Calculated properties

## MnFeHfGa2 (I-4m2, no. 119)
DFT (r2SCAN) results
remark: doubtful: the cell is unstable against strain in DFT
elastic constant C11: 84.87 GPa
elastic constant C12: 172.3 GPa
elastic constant C13: 69.89 GPa
elastic constant C33: 190.8 GPa
elastic constant C44: 72.23 GPa